{"compound": "HfOS", "space_group": "P4/nmm", "system": "wavelength: 355, thickness: 2000, diameter: 80, bias: 5, gap: HSE06, bands: semilocal", "method": "HSE06, with r²SCAN's spin-orbit correction", "calculated band gap in the photodiode [eV]": 1.86}
{"compound": "AlGaN2", "space_group": "Pmn2_1", "system": "wavelength: 248, thickness: 2000, diameter: 50, bias: 3, gap: HSE06, bands: semilocal, shift: 0.74", "method": "HSE06, with r²SCAN's spin-orbit correction and a shift set by hand", "remark": "with an input set by hand", "calculated band gap in the photodiode [eV]": 4.80}
{"compound": "InSbSe", "space_group": "Pnma", "system": "wavelength: 980, thickness: 1000, diameter: 20, bias: 1, gap: HSE06, bands: hse06", "method": "HSE06, with r²SCAN's spin-orbit correction", "calculated band gap in the photodiode [eV]": 1.14}
{"compound": "cubic ZnIn2S4", "space_group": "Fd-3m", "system": "wavelength: 355, thickness: 2000, diameter: 50, bias: 3, gap: HSE06, bands: semilocal", "method": "HSE06, with r²SCAN's spin-orbit correction", "calculated band gap in the photodiode [eV]": 2.39}
{"compound": "Al2CS", "space_group": "I-42d", "system": "wavelength: 355, thickness: 2000, diameter: 80, bias: 5, gap: HSE06, bands: semilocal", "method": "HSE06, without spin-orbit coupling", "calculated band gap in the photodiode [eV]": 2.52}
{"compound": "scheelite ZrGeO4", "system": "wavelength: 193, thickness: 1200, diameter: 40, bias: 3, gap: HSE06, bands: semilocal", "method": "HSE06, with r²SCAN's spin-orbit correction", "calculated band gap in the photodiode [eV]": 5.77}
{"compound": "Cd4SeS3", "space_group": "R3m", "system": "wavelength: 405, thickness: 500, diameter: 20, bias: 1.2, gap: HSE06, bands: semilocal", "method": "HSE06, with r²SCAN's spin-orbit correction", "calculated band gap in the photodiode [eV]": 1.61}
{"compound": "AlTlZnSiAs4", "space_group": "I-4", "system": "wavelength: 630, thickness: 600, diameter: 10, bias: 0.5, gap: HSE06, bands: semilocal", "method": "HSE06, with r²SCAN's spin-orbit correction", "calculated band gap in the photodiode [eV]": 1.33}
{"compound": "Ga5P3Se3", "space_group": "Pc", "method": "HSE06, with r²SCAN's spin-orbit correction", "calculated band gap in the photodiode [eV]": 2.02}
{"compound": "KCaH3", "space_group": "Pnma", "system": "wavelength: 193, thickness: 2000, diameter: 80, bias: 5, gap: HSE06, bands: semilocal", "method": "HSE06, without spin-orbit coupling", "calculated band gap in the photodiode [eV]": 4.52}
{"compound": "MgSnN2", "space_group": "P21/c", "system": "wavelength: 470, thickness: 500, diameter: 20, bias: 1.2, gap: HSE06, bands: semilocal", "method": "HSE06, with r²SCAN's spin-orbit correction", "calculated band gap in the photodiode [eV]": 2.21}
{"compound": "IrP2", "space_group": "Fdd2", "system": "wavelength: 630, thickness: 600, diameter: 10, bias: 0.5, gap: HSE06, bands: semilocal, shift: -0.037", "method": "HSE06, with r²SCAN's spin-orbit correction and a shift set by hand", "remark": "with an input set by hand", "calculated band gap in the photodiode [eV]": 1.05}
{"compound": "SnZrO4", "space_group": "I4_1md", "system": "wavelength: 193, thickness: 1200, diameter: 40, bias: 3, gap: HSE06, bands: semilocal", "method": "HSE06, with r²SCAN's spin-orbit correction", "calculated band gap in the photodiode [eV]": 4.05}
{"compound": "CdBiO3", "space_group": "R3", "system": "wavelength: 430, thickness: 400, diameter: 20, bias: 0.8, gap: G0W0, bands: semilocal", "method": "G0W0 from r²SCAN, with r²SCAN's spin-orbit correction", "calculated band gap in the photodiode [eV]": 1.82}
{"compound": "CsGeCl3", "space_group": "I-43m", "system": "wavelength: 430, thickness: 500, diameter: 20, bias: 1.2, gap: HSE06, bands: semilocal", "method": "HSE06, with r²SCAN's spin-orbit correction", "calculated band gap in the photodiode [eV]": 2.19}
{"compound": "GaCs2Sb2", "space_group": "Pnma", "method": "HSE06, with r²SCAN's spin-orbit correction", "calculated band gap in the photodiode [eV]": 1.50}